- gaseous Zn(O2CH), name: (formato)zinc: ωB97X-D3(BJ) energy of zero-point vibrations 0.630 eV, lowest normal-mode frequency (harmonic) 196 1/cm, highest harmonic frequency ω_max 3074 1/cm